Calculated properties

* beta-Ta2N: BEEF-vdW mean density of states in a window of roughly ±0.4 eV centred on EF 0.387 states/eV per atom
* Co2PdNi (P-6m2), (11-20) surface, 3.8 Å film: r2SCAN total magnetic moment per atom 1.3 μ_B/atom